DFT results

DFT-r2SCAN gives tetragonal Li3SrCuN2 (space group I41md) a nearest neighbours (Cu–N) of 1.86 Å, a nearest neighbours (Li–N) of 1.87 Å and a nearest neighbours (Sr–N) of 2.61 Å.

DFT-r2SCAN gives YSc2Mg2 (space group Cmcm) a nearest neighbours (Sc–Mg) of 3.11 Å and a nearest neighbours (Y–Mg) of 3.22 Å.

DFT-r2SCAN gives trigonal FePd2 (space group P-3m1) a nearest neighbours (Fe–Pd) of 2.61 Å.

r2SCAN+rVV10 predicts that rhombohedral K3Ce3ThSe8 (space group R-3m) has a nearest neighbours (Th–Se) of 2.92 Å, a nearest neighbours (Ce–Se) of 2.98 Å and a nearest neighbours (K–Se) of 3.32 Å.

r2SCAN+rVV10 predicts that FrMnTe2 (space group C2/c) has a nearest neighbours (Mn–Te) of 2.63 Å and a nearest neighbours (Fr–Te) of 3.94 Å.

DFT-r2SCAN predicts that monoclinic NaGaNpO5 (space group C2/c) has a nearest neighbours (Ga–O) of 1.84 Å, a nearest neighbours (Np–O) of 2.03 Å and a nearest neighbours (Na–O) of 2.36 Å.

DFT-r2SCAN predicts that HfTi2AlC (space group P4/mmm) has a nearest neighbours (Ti–C) of 2.09 Å, a nearest neighbours (Hf–C) of 2.22 Å and a nearest neighbours (Hf–Al) of 2.96 Å.

r2SCAN+rVV10 gives hexagonal Cs3Na2CuAs2 (space group P63/mmc) a nearest neighbours (Cu–As) of 2.31 Å, a nearest neighbours (Cs–Cu) of 3.21 Å, a nearest neighbours (Na–As) of 3.23 Å and a nearest neighbours (Cs–As) of 3.65 Å.

r2SCAN+rVV10 gives monoclinic C8H9NO3 (space group P21) a nearest neighbours (H–O) of 0.97 Å, a nearest neighbours (C–H) of 1.09 Å, a nearest neighbours (C–N) of 1.16 Å and a nearest neighbours (C–C) of 1.35 Å.

r2SCAN+U+rVV10 gives monoclinic KCdFeCl5 (space group C2/c) a nearest neighbours (Fe–Cl) of 2.31 Å, a nearest neighbours (Cd–Cl) of 2.51 Å and a nearest neighbours (K–Cl) of 3.08 Å.

DFT-r2SCAN gives tetragonal Pd3Cu12Au (space group P4/mmm) a nearest neighbours (Cu–Cu) of 2.59 Å, a nearest neighbours (Pd–Cu) of 2.59 Å and a nearest neighbours (Cu–Au) of 2.61 Å.

DFT-r2SCAN gives trigonal Nb3V4Sn2 (space group P-3m1) a nearest neighbours (V–V) of 2.73 Å, a nearest neighbours (Nb–V) of 2.74 Å and a nearest neighbours (V–Sn) of 2.79 Å.

DFT-r2SCAN gives tetragonal Y2Ir4InSn3 (space group P-4m2) a nearest neighbours (Ir–Sn) of 2.55 Å, a nearest neighbours (Ir–In) of 2.68 Å and a nearest neighbours (Y–Sn) of 3.30 Å.

r2SCAN+rVV10 predicts that monoclinic KNaZnTe2 (space group C2/c) has a nearest neighbours (Zn–Te) of 2.65 Å, a nearest neighbours (Na–Te) of 3.00 Å and a nearest neighbours (K–Te) of 3.47 Å.

DFT-r2SCAN predicts that CoPt9Al2 (space group P4/mmm) has a nearest neighbours (Co–Pt) of 2.74 Å, a nearest neighbours (Pt–Al) of 2.74 Å and a nearest neighbours (Pt–Pt) of 2.74 Å.

DFT-r2SCAN gives LiCe3S6 (space group Cmc21) a nearest neighbours (Li–S) of 2.46 Å and a nearest neighbours (Ce–S) of 2.72 Å.

DFT-r2SCAN gives orthorhombic Na4H2O (space group Pbam) a nearest neighbours (Na–O) of 2.24 Å and a nearest neighbours (Na–H) of 2.33 Å.

DFT-r2SCAN predicts that monoclinic YHfPt2 (space group P21/m) has a nearest neighbours (Hf–Pt) of 2.65 Å and a nearest neighbours (Y–Pt) of 2.94 Å.

DFT-r2SCAN gives VIr3 (space group Pm-3m) a nearest neighbours (V–Ir) of 2.69 Å.

r2SCAN+U gives rhombohedral Li2PbMnF6 (space group R3) a nearest neighbours (Li–F) of 1.91 Å, a nearest neighbours (Mn–F) of 2.13 Å and a nearest neighbours (Pb–F) of 2.44 Å.

r2SCAN+U+rVV10 gives monoclinic MnBr4 (space group P2/c) a nearest neighbours (Mn–Br) of 2.41 Å.

DFT-r2SCAN gives trigonal CaMgPt2Al2 (space group P-3m1) a nearest neighbours (Pt–Al) of 2.53 Å, a nearest neighbours (Mg–Al) of 2.83 Å and a nearest neighbours (Ca–Pt) of 3.27 Å.

DFT-r2SCAN predicts that tetragonal Nb6VRh (space group I4/mmm) has a nearest neighbours (Nb–Nb) of 2.78 Å, a nearest neighbours (Nb–Rh) of 2.78 Å and a nearest neighbours (Nb–V) of 2.78 Å.

DFT-r2SCAN gives KEr(SO4)2 (space group P21/c) a nearest neighbours (S–O) of 1.47 Å, a nearest neighbours (Er–O) of 2.22 Å and a nearest neighbours (K–O) of 2.59 Å.